First-principles data

the reaction MoO2(acac)* → MoO(acac)* + O* on Mo(111) (acac: acetylacetonate) was studied in rev-vdW-DF2 (remark: this method missed its lab check), where its activation barrier from the adsorbed reactant equals 0.73 eV.